Calculated properties

Formula; Space group; Case; Method; Remark; Result
In-Ga-Zn oxide (amorphous, 4:2:3 metal atomic ratio); -; "In atom (with a share of the trapped electrons; neighbours O at 2.07, 2.16, 2.19 and 2.23 Å; nearest metal In at 2.94 Å; 2.0 Å from the defect) at an O vacancy (charge 0; the missing O was bonded to 3 In; nearest metals In at 1.6 Å, In at 2.0 Å, In at 2.2 Å, Ga at 3.0 Å and Zn at 3.2 Å)"; HSE06 ΔSCF on r²SCAN geometries; "not checked against measurements; a learned potential made the glass"; core-electron binding energy shift ΔCEBE of In 3d from the In mean in the defect-free film -0.18 eV
In-Ga-Zn oxide (amorphous, 3:1:2 metal atomic ratio); -; "In atom (with a share of the trapped electrons; neighbours O at 2.06, 2.15 and 2.16 Å; nearest metal In at 2.87 Å; 1.28 Å from the defect) at an O vacancy holding one H (charge -1; as H on metal; the missing O was bonded to 2 In and 2 Zn; nearest metals In at 1.3 Å, In at 1.7 Å, In at 2.8 Å, Zn at 3.8 Å and Ga at 3.8 Å)"; r²SCAN ΔSCF; "not checked against measurements; a learned potential made the glass; metals trap two of the electrons, and in HSE06 such forms are almost never as stable as charge +1; without the cell's charged background, about 0.2 eV higher per unit of positive charge"; core-electron binding energy shift ΔCEBE of In 3d from the In mean in the defect-free film -0.51 eV
underdense amorphous InGaZnO4 of density 4.75 g/cm³; -; "In atom (neighbours O at 2.03, 2.08, 2.10, 2.27 and 2.34 Å; nearest metal Zn at 2.93 Å; 2.61 Å from the defect) at interstitial H (charge +1; as a hydroxyl; nearest metals In at 2.6 Å, In at 2.6 Å, In at 3.0 Å, Ga at 3.0 Å and Zn at 3.3 Å)"; HSE06 ΔSCF on r²SCAN geometries; "not checked against measurements; a learned potential made the glass; without the cell's charged background, about 0.2 eV higher per unit of positive charge"; core-electron binding energy shift ΔCEBE of In 3d from the In mean in the defect-free film 0.05 eV
In-Ga-Zn oxide (amorphous, 5:1:6 metal atomic ratio); -; "In atom (with a share of the trapped electrons; neighbours O at 2.07, 2.20 and 2.41 Å; H at 2.19 Å; nearest metal Zn at 2.61 Å; 2.18 Å from the defect) at an O vacancy holding one H (charge -1; as H on metal; the missing O was bonded to 1 In, 1 Ga and 1 Zn; nearest metals Ga at 1.6 Å, In at 2.2 Å, Zn at 2.9 Å, In at 3.3 Å and In at 3.5 Å)"; HSE06 ΔSCF on r²SCAN geometries; "not checked against measurements; a learned potential made the glass; it may ionize in a larger cell; metals trap two of the electrons, and in HSE06 such forms are almost never as stable as charge +1; without the cell's charged background, about 0.2 eV higher per unit of positive charge"; core-electron binding energy shift ΔCEBE of In 3d from the In mean in the defect-free film -0.49 eV
amorphous In2O3; -; "In atom (with a share of the trapped electrons; neighbours O at 2.07, 2.13, 2.14 and 2.40 Å; nearest metal In at 2.85 Å; 2.9 Å from the defect) at interstitial H (charge -1; as a hydroxyl; nearest metals In at 2.7 Å, In at 2.8 Å, In at 2.9 Å, In at 3.0 Å and In at 3.1 Å)"; r²SCAN ΔSCF; "not checked against measurements; a learned potential made the glass; it may ionize in a larger cell; metals trap two of the electrons, and in HSE06 such forms are almost never as stable as charge +1; without the cell's charged background, about 0.2 eV higher per unit of positive charge"; core-electron binding energy shift ΔCEBE of In 3d from the In mean in the defect-free film -0.27 eV
In-Ga-Zn oxide (amorphous, 10:1:1 metal atomic ratio); -; "In atom (with a share of the trapped electrons; neighbours O at 2.16, 2.17, 2.35 and 2.48 Å; nearest metal Zn at 2.57 Å; 2.58 Å from the defect) at interstitial H (charge -1; as a hydroxyl; nearest metals In at 2.6 Å, Ga at 2.6 Å, Ga at 2.8 Å, In at 2.8 Å and In at 3.1 Å)"; HSE06 ΔSCF on r²SCAN geometries; "not checked against measurements; a learned potential made the glass; it may ionize in a larger cell; metals trap two of the electrons, and in HSE06 such forms are almost never as stable as charge +1; includes a lasting rearrangement of the glass; without the cell's charged background, about 0.2 eV higher per unit of positive charge"; core-electron binding energy shift ΔCEBE of In 3d from the In mean in the defect-free film -0.13 eV
amorphous InGaZnO4 with an amorphous Al2O3 overlayer; -; "In atom (bonded to 2 O at 2.15 to 2.18 Å and 1 Al at 2.68 Å; 1.3 Å from the defect's centre; 1.1 Å into the amorphous Al2O3 from the interface) at an O vacancy (charge 0; 2.0 Å into the amorphous Al2O3 from the interface) in a stack"; r²SCAN ΔSCF on HSE06 geometries; "atoms' shifts narrowly missed their lab check; one small model of the interface; includes a wider rearrangement of the stack; not converged with the cell's size"; In 3d BE shift vs. the same atom without the defect 0.02 eV
In-Ga-Zn oxide (amorphous, 2:3:1 metal atomic ratio); -; random atom, pristine structure; HSE06 ΔSCF on r²SCAN geometries; "not checked against measurements; a learned potential made the glass"; "highest In 3d core-level shift among 4 sites, relative to the mean In 3d binding energy of the defect-free film 0.15 eV; dispersion (1 s.d.) of indium 3d core-level shifts among 4 sites 0.37 eV; O 1s BE shift vs. the defect-free film's O mean (average of 16 sites) 0.05 eV; O 1s chemical shift with respect to the average O 1s binding energy in the defect-free film, lowest of 16 sites -0.74 eV; highest O 1s core-level shift among 16 sites, relative to the mean O 1s binding energy of the defect-free film 0.65 eV; dispersion (1 s.d.) of oxygen 1s core-level shifts among 16 sites 0.42 eV"
In-Ga-Zn oxide (amorphous, 3:1:1 metal atomic ratio); -; "In atom (neighbours O at 2.10, 2.13, 2.15, 2.17 and 2.44 Å; nearest metal Zn at 2.90 Å; 2.28 Å from the defect) at an O vacancy (charge +2; the missing O was bonded to 4 In; nearest metals In at 2.3 Å, In at 2.4 Å, In at 2.5 Å, In at 2.6 Å and In at 3.6 Å)"; r²SCAN ΔSCF; "not checked against measurements; a learned potential made the glass; without the cell's charged background, about 0.2 eV higher per unit of positive charge"; core-electron binding energy shift ΔCEBE of In 3d from the In mean in the defect-free film 0.79 eV
CuAu-I ordered InGaAs2; P-4m2; C on As's site next to C on As's site, In and Ga in alternate (001) planes (the real alloy is mostly random), charge +2, atom: In with 2 C at 2.64 to 3.11 Å, 2 As at 2.70 to 2.80 Å and 1 In at 3.07 Å, 2.0 Å from the defect; PBEsol ΔSCF on r²SCAN geometries; "such values missed their lab check, which had only other elements; one k-point can split like atoms by about 0.3 eV"; In 3d BE shift vs. pristine crystal 0.64 eV
In-Ga-Zn oxide (amorphous, 1:1:4 metal atomic ratio); -; "In atom (with a share of the trapped electrons; neighbours O at 2.10, 2.11, 2.13 and 2.25 Å; nearest metal Zn at 2.63 Å; 2.04 Å from the defect) at an O vacancy holding one H (charge -1; as H on metal; the missing O was bonded to 1 In and 3 Zn; nearest metals Zn at 1.6 Å, Zn at 1.8 Å, In at 2.0 Å, Zn at 2.1 Å and Zn at 3.5 Å)"; LAK ΔSCF on r²SCAN geometries; "not checked against measurements; a learned potential made the glass; it may ionize in a larger cell; metals trap two of the electrons, and in HSE06 such forms are almost never as stable as charge +1; without the cell's charged background, about 0.2 eV higher per unit of positive charge"; core-electron binding energy shift ΔCEBE of In 3d from the In mean in the defect-free film -0.67 eV
In-Ga-Zn oxide (amorphous, 2:1:1 metal atomic ratio); -; "In atom (neighbours O at 2.06, 2.09, 2.12 and 2.30 Å; H at 1.85 Å; nearest metal Ga at 3.11 Å; 1.85 Å from the defect) at an O vacancy holding two H (charge 0; as two H on metals; the missing O was bonded to 4 In; nearest metals In at 1.9 Å, In at 2.4 Å, In at 2.6 Å, In at 3.5 Å and In at 3.6 Å)"; r²SCAN ΔSCF; "not checked against measurements; a learned potential made the glass; includes a lasting rearrangement of the glass"; core-electron binding energy shift ΔCEBE of In 3d from the In mean in the defect-free film 0.11 eV
amorphous indium zinc oxide with an atomic In:Zn ratio of 1:2; -; "In atom (with a share of the trapped electrons; neighbours O at 2.14, 2.16, 2.21 and 2.21 Å; H at 2.37 Å; nearest metal In at 3.00 Å; 2.37 Å from the defect) at an O vacancy holding one H (charge -1; as H on metal; the missing O was bonded to 2 In and 2 Zn; nearest metals Zn at 1.9 Å, Zn at 2.0 Å, In at 2.2 Å, In at 2.4 Å and Zn at 3.3 Å)"; r²SCAN ΔSCF; "not checked against measurements; a learned potential made the glass; it may ionize in a larger cell; metals trap two of the electrons, and in HSE06 such forms are almost never as stable as charge +1; without the cell's charged background, about 0.2 eV higher per unit of positive charge"; core-electron binding energy shift ΔCEBE of In 3d from the In mean in the defect-free film -0.32 eV
In-Ga-Zn oxide (amorphous, 5:1:3 metal atomic ratio); -; "In atom (neighbours O at 2.09, 2.10, 2.13 and 2.25 Å; H at 1.87 Å; nearest metal Ga at 2.99 Å; 1.87 Å from the defect) at an O vacancy holding two H (charge +2; as one H on metal and a hydroxyl; the missing O was bonded to 3 In and 1 Zn; nearest metals In at 2.1 Å, In at 2.1 Å, In at 2.6 Å, Zn at 2.7 Å and In at 3.6 Å)"; HSE06 ΔSCF on r²SCAN geometries; "not checked against measurements; a learned potential made the glass; includes a lasting rearrangement of the glass; without the cell's charged background, about 0.2 eV higher per unit of positive charge"; core-electron binding energy shift ΔCEBE of In 3d from the In mean in the defect-free film 0.35 eV
amorphous indium zinc oxide with an atomic In:Zn ratio of 1:3; -; "In atom (neighbours O at 2.07, 2.22, 2.27, 2.27 and 2.37 Å; H at 1.73 Å; nearest metal Zn at 2.90 Å; 1.73 Å from the defect) at an O vacancy holding one H (charge -1; as H on metal; the missing O was bonded to 3 In and 1 Zn; nearest metals In at 1.7 Å, Zn at 2.0 Å, Zn at 2.2 Å, Zn at 2.7 Å and Zn at 3.0 Å)"; r²SCAN ΔSCF; "not checked against measurements; a learned potential made the glass; it may ionize in a larger cell; metals trap two of the electrons, and in HSE06 such forms are almost never as stable as charge +1; without the cell's charged background, about 0.2 eV higher per unit of positive charge"; core-electron binding energy shift ΔCEBE of In 3d from the In mean in the defect-free film -0.19 eV
In-Ga-Zn oxide (amorphous, 2:1:2 metal atomic ratio); -; "In atom (with a share of the trapped electrons; neighbours O at 2.20, 2.24, 2.24, 2.32 and 2.39 Å; nearest metal Zn at 2.87 Å; 1.86 Å from the defect) at an O vacancy (charge 0; the missing O was bonded to 2 In, 1 Ga and 1 Zn; nearest metals Zn at 1.5 Å, In at 1.9 Å, Ga at 2.5 Å, In at 2.6 Å and Zn at 3.1 Å)"; LAK ΔSCF on r²SCAN geometries; "not checked against measurements; a learned potential made the glass"; core-electron binding energy shift ΔCEBE of In 3d from the In mean in the defect-free film -0.12 eV
In-Ga-Zn oxide (amorphous, 2:2:1 metal atomic ratio); -; "In atom (neighbours O at 2.11, 2.12, 2.14, 2.17 and 2.18 Å; nearest metal Zn at 3.13 Å; 3.02 Å from the defect) at interstitial H (charge +1; as a hydroxyl; nearest metals In at 2.5 Å, In at 2.7 Å, In at 2.7 Å, In at 2.7 Å and Zn at 2.7 Å)"; r²SCAN ΔSCF; "not checked against measurements; a learned potential made the glass; includes a lasting rearrangement of the glass; without the cell's charged background, about 0.2 eV higher per unit of positive charge"; core-electron binding energy shift ΔCEBE of In 3d from the In mean in the defect-free film 0.14 eV
amorphous HfO2 on amorphous InGaZnO4; -; "In atom (bonded to 5 O at 2.07 to 2.28 Å; 5.5 Å into the amorphous InGaZnO4 from the interface) in a stack"; r²SCAN ΔSCF on HSE06 geometries; "atoms' shifts narrowly missed their lab check; one small model of the interface"; ΔBE(In 3d) vs. the amorphous InGaZnO4 interior mean 0.05 eV
In-Ga-Zn oxide (amorphous, 4:1:1 metal atomic ratio); -; "In atom (with a share of the trapped electrons; neighbours O at 2.11, 2.23, 2.27 and 2.32 Å; nearest metal Zn at 2.53 Å; 2.53 Å from the defect) at interstitial H (charge -1; as a hydroxyl; nearest metals Zn at 2.3 Å, In at 2.5 Å, In at 2.6 Å, In at 2.6 Å and In at 2.8 Å)"; r²SCAN ΔSCF; "not checked against measurements; a learned potential made the glass; it may ionize in a larger cell; metals trap two of the electrons, and in HSE06 such forms are almost never as stable as charge +1; without the cell's charged background, about 0.2 eV higher per unit of positive charge"; core-electron binding energy shift ΔCEBE of In 3d from the In mean in the defect-free film -0.54 eV
amorphous indium zinc oxide with an atomic In:Zn ratio of 1:5; -; "In atom (with a share of the trapped electrons; neighbours O at 2.08, 2.13 and 2.18 Å; nearest metal In at 2.98 Å; 1.76 Å from the defect) at an O vacancy (charge 0; the missing O was bonded to 3 In; nearest metals In at 1.8 Å, In at 1.9 Å, In at 2.3 Å, Zn at 3.1 Å and Zn at 3.2 Å)"; HSE06 ΔSCF on r²SCAN geometries; "not checked against measurements; a learned potential made the glass"; core-electron binding energy shift ΔCEBE of In 3d from the In mean in the defect-free film -0.04 eV
In-Ga-Zn oxide (amorphous, 1:1:2 metal atomic ratio); -; "In atom (with a share of the trapped electrons; neighbours O at 2.12, 2.35 and 2.44 Å; nearest metal Zn at 2.85 Å; 2.89 Å from the defect) at interstitial H (charge -1; as a hydroxyl; nearest metals Zn at 2.3 Å, Zn at 2.5 Å, Zn at 2.6 Å, In at 2.9 Å and Zn at 2.9 Å)"; HSE06 ΔSCF on r²SCAN geometries; "not checked against measurements; a learned potential made the glass; it may ionize in a larger cell; metals trap two of the electrons, and in HSE06 such forms are almost never as stable as charge +1; includes a lasting rearrangement of the glass; without the cell's charged background, about 0.2 eV higher per unit of positive charge"; core-electron binding energy shift ΔCEBE of In 3d from the In mean in the defect-free film -0.70 eV
In-Ga-Zn oxide (amorphous, 1:4:1 metal atomic ratio); -; "In atom (neighbours O at 2.01, 2.03, 2.12, 2.17 and 2.57 Å; nearest metal Ga at 3.05 Å; 2.51 Å from the defect) at an O vacancy (charge +2; the missing O was bonded to 2 In and 1 Ga; nearest metals Ga at 2.2 Å, In at 2.5 Å, In at 2.6 Å, Ga at 3.1 Å and In at 3.4 Å)"; HSE06 ΔSCF on r²SCAN geometries; "not checked against measurements; a learned potential made the glass; without the cell's charged background, about 0.2 eV higher per unit of positive charge"; core-electron binding energy shift ΔCEBE of In 3d from the In mean in the defect-free film 0.33 eV
In-Ga-Zn oxide (amorphous, 3:2:1 metal atomic ratio); -; "In atom (with a share of the trapped electrons; neighbours O at 2.16, 2.28, 2.31 and 2.38 Å; nearest metal In at 2.89 Å; 5.52 Å from the defect) at interstitial H (charge -1; as a hydroxyl; nearest metals Ga at 2.3 Å, Zn at 2.5 Å, Ga at 2.6 Å, In at 2.8 Å and In at 2.8 Å)"; LAK ΔSCF on r²SCAN geometries; "not checked against measurements; a learned potential made the glass; metals trap two of the electrons, and in HSE06 such forms are almost never as stable as charge +1; includes a lasting rearrangement of the glass; without the cell's charged background, about 0.2 eV higher per unit of positive charge"; core-electron binding energy shift ΔCEBE of In 3d from the In mean in the defect-free film 0.00 eV
amorphous In-Ga oxide (In:Ga = 1:1); -; "In atom (with a share of the trapped electrons; neighbours O at 2.11, 2.20, 2.27 and 2.41 Å; nearest metal In at 2.93 Å; 3.32 Å from the defect) at interstitial H (charge -1; as a hydroxyl; nearest metals Ga at 2.5 Å, In at 2.6 Å, Ga at 2.8 Å, In at 3.2 Å and In at 3.3 Å)"; r²SCAN ΔSCF; "not checked against measurements; a learned potential made the glass; metals trap two of the electrons, and in HSE06 such forms are almost never as stable as charge +1; without the cell's charged background, about 0.2 eV higher per unit of positive charge"; core-electron binding energy shift ΔCEBE of In 3d from the In mean in the defect-free film -0.30 eV
amorphous indium gallium oxide with an atomic In:Ga ratio of 3:1; -; "In atom (with a share of the trapped electrons; neighbours O at 2.20, 2.22, 2.32 and 2.45 Å; nearest metal In at 3.05 Å; 3.1 Å from the defect) at interstitial H (charge -1; as a hydroxyl; nearest metals In at 2.6 Å, Ga at 2.6 Å, In at 2.8 Å, In at 2.8 Å and In at 3.1 Å)"; HSE06 ΔSCF on r²SCAN geometries; "not checked against measurements; a learned potential made the glass; it may ionize in a larger cell; metals trap two of the electrons, and in HSE06 such forms are almost never as stable as charge +1; includes a lasting rearrangement of the glass; without the cell's charged background, about 0.2 eV higher per unit of positive charge"; core-electron binding energy shift ΔCEBE of In 3d from the In mean in the defect-free film -0.85 eV